Simulation summary

compound & space group & system & functional & remark & result & measured \\
\hline
C2 K2 Mg1 O6 & R-3m, #166 & neutral missing Mg atom, simulation box of 44 atoms & hybrid DFT (HSE06) & - & calculated largest energy gap near the Fermi level 5.988 eV; calculated highest occupied to lowest unoccupied eigenvalue gap 0.183 eV; total spin moment m_s of the cell 2 Bohr magnetons; maximum atom-resolved spin moment 0.094 Bohr magnetons & - \\
Ti & R-3m, #166 & (11-20) slab, d_slab = 7.2 Å & DFT (r2SCAN) & - & surface energy γ 2.02 J/m2 & Ti (phase not stated): mean surface energy 1.69 J/m² (at melting point) \\
MgZnGaAl2 & I4mm & In substituting for Al, 1 in 10 & N12 & - & density of states within about 0.4 eV of the Fermi energy 0.243 states/eV per atom & - \\
MnPt7 & I4/mmm & Fe substituting for Mn, 1 in 4 & hybrid DFT (HSE06) & - & density of states within about 0.4 eV of the Fermi energy 0.646 states/eV per atom; spin polarization around the Fermi energy -25.32 %; maximum atom-resolved spin moment 4.525 Bohr magnetons & - \\
Li2TiF6 & P42/mnm & - & GW (G₀W₀@r2SCAN) & - & calculated largest energy gap near the Fermi level 9.163 eV; calculated highest occupied to lowest unoccupied eigenvalue gap 9.163 eV & - \\
Ag3 Al5 & P1, #1 & neutral missing Al atom (site 3 of 5), supercell of 32 atoms, under silver-rich conditions & DFT (PBEsol) & doubtful & E_form 0.86 eV & - \\
Sc3TiN4 & Cmmm & - & HISS & - & density of states within about 0.4 eV of the Fermi energy 0.155 states/eV per atom & - \\
Ge1 Pt1 Sb1 & P21/c, #14 & - & PET-OMat-S (machine-learned potential) & - & minimum optical phonon frequency ω_min at the Γ point (imaginary modes negative) 57.27 cm⁻¹ & - \\
IrPt7 & Fm-3m & neutral Pt vacancy (next to 2 Ir and 10 Pt), 32-atom cell & DFT (PBEsol) & - & density of states within about 0.4 eV of the Fermi energy 1.426 states/eV per atom & - \\
Au4 Cu3 In1 Sn4 & C2/m, #12 & (100) slab, d_slab = 6.6 Å & r2SCAN+SOC & doubtful & density of states within about 0.2 eV of the Fermi energy 0.343 states/eV per atom & - \\
Co1 La1 Sr1 & Cmcm, #63 & (100) slab, d_slab = 3.9 Å & hybrid DFT (HSE06) & doubtful: a label or description may not fit the structure that was computed & workfunction 2.67 eV & - \\
NiIn6Bi2 & P-62m & (10-10) surface, 13.8 Å film & DFT (r2SCAN) & - & density of states within about 0.2 eV of the Fermi energy 0.403 states/eV per atom & - \\
Y3Pt2Au3 & P31m & - & DFT (r2SCAN) & - & length of lattice vector a 7.340 angstrom; c lattice constant 3.656 angstrom & - \\
Cd3Zn5Se4Te4 & R3m & - & vdW-DF3-opt1 & doubtful: it includes the strain energy of another functional's geometry & formation energy per atom -0.45 eV atom⁻¹ & - \\
Al1 Ir3 V2 & P4/mmm, #123 & - & WC & - & density of states within about 0.4 eV of the Fermi energy 0.779 states/eV per atom & - \\
β-LiFePO4 & - & Fe-site Cu, 1/4 substitution & HISS & - & calculated highest occupied to lowest unoccupied eigenvalue gap 2.747 eV; total spin moment m_s of the cell 13 Bohr magnetons; maximum atom-resolved spin moment 3.596 Bohr magnetons & - \\